HSE06 predicts that In_Hf point defect close to the interface of amorphous HfO<sub>2</sub> on amorphous InGaZnO<sub>4</sub> (z = 5.7 Å into a-HfO<sub>2</sub> (z = 0 at interface 1), bonding neighbors: 7 O) (remark: one site in one model; a metastable level; this method missed its lab check; includes rebonding) has an E − E<sub>V</sub> of amorphous InGaZnO<sub>4</sub> for the vertical 0 → -1 transition of 3.01 eV, a Franck-Condon relaxation energy in charge state -1 after the vertical transition from 0 of 1.89 eV and a mass-weighted distortion ΔQ (0/-1) of 6.4 amu^½ Å.